- Si(111) terminated with one H per outermost Si atom, etch step (*Si)Ge(OH)3 → *Si(OH) + Ge(OH)2(g) (Ge(OH)2 leaving), 1.15 nm^2 surface supercell: transition-state theory on ωB97M-V//r²SCAN+rVV10 (remark: r2SCAN+rVV10 missed its lab check on barriers) log10 of the rate coefficient for barrier crossing in s⁻¹ at 25 °C -6.4, log10 of the rate coefficient for barrier crossing in s⁻¹ at 250 °C 1.7, log10 of the rate coefficient for barrier crossing in s⁻¹ at 600 °C 5.9
- Si0.5Ge0.5(100)-(2×1), with one H on each dimer atom, etch step (*Ge)2(*SiH)GeH + H2O(g) + H2O(g) → (*Ge)2(*SiH)Ge(OH) + H2(g) + H2O(g) (H2O replacing H, with a second H2O as the proton's relay), 1.22 nm² cell: transition-state theory on rev-vdW-DF2//r²SCAN+rVV10 (remark: r2SCAN+rVV10 missed its lab check on barriers; one random arrangement of the alloy) log10 of the rate constant (s⁻¹) from the adsorbed state at 25 °C -12.7, log10 of the rate constant (s⁻¹) from the adsorbed state at 250 °C -2.9, log10 of the rate constant (s⁻¹) from the adsorbed state at 600 °C 2.3
- α-cristobalite SiO2(101) with 4.9 single silanols per nm², reaction O-HfBr3* + H2O → O-HfBr2(OH)* + HBr (co-reactant's ligand exchange; following O-H* + HfBr4 → O-HfBr3* + HBr; the grafted Hf is bonded to one O and one OH of the surface), 1.63 nm² cell: transition-state theory on rev-vdW-DF2//r²SCAN+rVV10 (remark: r2SCAN+rVV10 missed its lab check on barriers; the products lie above the transition state) log10 of the rate constant in s⁻¹ from the adsorbed state at 400 °C 7.9